1. tetragonal AlCu2InSe4 in I-4, no. 82: r2SCAN electrons per atom (filled shells, Se 4p) 4.7, band centre from the valence band top (filled shells, Se 4p) -3.72 eV
2. Na2PbPuCl8 in P2/m: r2SCAN+U electrons per atom (filled shells, Pb 6s) 2.0, band centre from the valence band top (filled shells, Pb 6s) -6.19 eV, electrons per atom (filled shells, Pb 6p) 1.2, electrons per atom (filled shells, Pu 6d) 2.2, electrons per atom (filled shells, Pu 5f) 4.8, band centre from the valence band top (filled shells, Pu 5f) -2.66 eV
3. orthorhombic Ba2CuO3 in Immm, no. 71: r2SCAN electrons per atom (filled shells, Ba 5p) 5.8, band centre from the valence band top (filled shells, Ba 5p) -11.75 eV, electrons per atom (filled shells, Cu 3d) 9.3, band centre from the valence band top (filled shells, Cu 3d) -2.88 eV, electrons per atom (filled shells, O 2p) 5.3, band centre from the valence band top (filled shells, O 2p) -2.45 eV
4. orthorhombic Ag3GaY2 in Pmm2, no. 25: r2SCAN electrons per atom (filled shells, Ga 4p) 2.6, band centre from the Fermi level (filled shells, Ga 4p) -2.16 eV
5. tetragonal Te4Zr5 in I4/m, no. 87: r2SCAN electrons per atom (filled shells, Zr 4d) 3.3, band centre from the Fermi level (filled shells, Zr 4d) -1.86 eV, electrons per atom (filled shells, Te 5s) 1.7, band centre from the Fermi level (filled shells, Te 5s) -12.22 eV, electrons per atom (filled shells, Te 5p) 4.3, band centre from the Fermi level (filled shells, Te 5p) -3.97 eV
6. Sc5Ga2Sn in I4/mcm: r2SCAN electrons per atom (filled shells, Sn 5s) 1.4, band centre from the Fermi level (filled shells, Sn 5s) -7.84 eV, electrons per atom (filled shells, Sn 5p) 3.5, band centre from the Fermi level (filled shells, Sn 5p) -2.46 eV
7. tetragonal Ca2Cu6Sb5 in I4/mmm, no. 139: r2SCAN electrons per atom (filled shells, Cu 3d) 9.8, band centre from the Fermi level (filled shells, Cu 3d) -3.42 eV, electrons per atom (filled shells, Sb 5s) 1.7, band centre from the Fermi level (filled shells, Sb 5s) -10.32 eV, electrons per atom (filled shells, Sb 5p) 4.2, band centre from the Fermi level (filled shells, Sb 5p) -3.81 eV
8. tetragonal AgNPdSr2 in P4/mmm, no. 123: r2SCAN electrons per atom (filled shells, Pd 4d) 9.0, band centre from the Fermi level (filled shells, Pd 4d) -3.28 eV, electrons per atom (filled shells, Ag 4d) 9.9, band centre from the Fermi level (filled shells, Ag 4d) -5.13 eV, electrons per atom (filled shells, N 2p) 4.5, band centre from the Fermi level (filled shells, N 2p) -3.23 eV
9. cubic CuSbTe in P213, no. 198: r2SCAN electrons per atom (filled shells, Cu 3d) 9.7, band centre from the Fermi level (filled shells, Cu 3d) -3.60 eV, electrons per atom (filled shells, Sb 5s) 1.9, band centre from the Fermi level (filled shells, Sb 5s) -9.34 eV, electrons per atom (filled shells, Sb 5p) 3.2, band centre from the Fermi level (filled shells, Sb 5p) -3.45 eV
10. orthorhombic InMnSr2Te5 in Cmc21, no. 36: r2SCAN+rVV10 electrons per atom (filled shells, Mn 3d) 5.4, band centre from the Fermi level (filled shells, Mn 3d) -3.29 eV, electrons per atom (filled shells, In 5s) 1.1, band centre from the Fermi level (filled shells, In 5s) -6.27 eV, electrons per atom (filled shells, In 5p) 1.8, electrons per atom (filled shells, Te 5s) 1.8
11. monoclinic AsHf2Zn in P21/m, no. 11: r2SCAN electrons per atom (filled shells, Hf 5d) 3.4, band centre from the Fermi level (filled shells, Hf 5d) -2.32 eV, electrons per atom (filled shells, Zn 3d) 9.9, band centre from the Fermi level (filled shells, Zn 3d) -7.85 eV, electrons per atom (filled shells, As 4s) 1.5, band centre from the Fermi level (filled shells, As 4s) -12.58 eV
12. La2YGaO in P4/mmm: r2SCAN electrons per atom (filled shells, La 5d) 2.1, band centre from the Fermi level (filled shells, La 5d) -1.94 eV, electrons per atom (filled shells, La 4f) 0.2, band centre from the Fermi level (filled shells, La 4f) -2.32 eV, electrons per atom (filled shells, Y 4d) 1.8, band centre from the Fermi level (filled shells, Y 4d) -1.94 eV
13. Ba3Ge2Sb2 in Immm: r2SCAN+rVV10 electrons per atom (filled shells, Ba 5p) 6.0, band centre from the Fermi level (filled shells, Ba 5p) -14.09 eV, electrons per atom (filled shells, Ge 4s) 1.7, band centre from the Fermi level (filled shells, Ge 4s) -7.94 eV, electrons per atom (filled shells, Ge 4p) 3.1, band centre from the Fermi level (filled shells, Ge 4p) -2.61 eV
14. hexagonal Mg4PtRhSn2 in P-6m2, no. 187: r2SCAN electrons per atom (filled shells, Rh 4d) 8.8, band centre from the Fermi level (filled shells, Rh 4d) -2.48 eV, electrons per atom (filled shells, Pt 5d) 9.3, band centre from the Fermi level (filled shells, Pt 5d) -3.97 eV, electrons per atom (filled shells, Sn 5s) 1.6, band centre from the Fermi level (filled shells, Sn 5s) -8.04 eV
15. monoclinic GaZn11Zr in C2/m, no. 12: r2SCAN electrons per atom (filled shells, Ga 4p) 3.6, band centre from the Fermi level (filled shells, Ga 4p) -4.49 eV
16. triclinic C22H25NO5S in P1, no. 1: r2SCAN+rVV10 electrons per atom (filled shells, C 2p) 2.7, band centre from the valence band top (filled shells, C 2p) -4.64 eV, electrons per atom (filled shells, H 1s) 0.7, band centre from the valence band top (filled shells, H 1s) -5.12 eV, electrons per atom (filled shells, O 2p) 4.5, band centre from the valence band top (filled shells, O 2p) -3.70 eV